PBEsol gives LiCuSiS₃ (P1, triclinic) (superlattice with a 1 + 1 repeat) a mean nearest-neighbour (NN) distance of lithium for a coordination number of 4 of 2.359 Å.